Simulation summary

At the DFT (PBEsol) level, Cu9Hg2Ge (P4/mmm) shows a lowest optical phonon at the zone centre (negative if imaginary) of 62.67 cm⁻¹.

According to PET-OMat-S (machine-learned potential), Ag4Ni2PtCo (#107) has a lowest optical phonon at the zone centre (negative if imaginary) of 84.61 cm⁻¹.